First-principles data

r²SCAN gives the (001) tetragonal Pt2Th surface (I4/mmm, no. 139) (7.2 Å slab) a work function Φ of 3.5 eV.
r²SCAN predicts that the (11-20) hexagonal GaNiTa surface (P-6m2, no. 187) (10.3 Å slab) has a work function Φ of 4.7 eV.